Computed values

We ran r2SCAN+rVV10 on a surface Rh atom (bonded to 9 Rh, and to Ge of the adsorbate; level with the adsorbate-free surface's top heavy atom) beside reacted GeCl4 (split into Ge (on Rh) and 4 × Cl (on Rh)) on clean (111) surface of rhodium (surface concentration Γ = 1.01 nm⁻²) (remark: other products may be lower) and found that its minimum Rh–Rh bond length is 2.63 Å, its upper end of the Rh–Rh bond-length range is 2.74 Å and its d(Rh–Ge_ads) is 2.36 Å.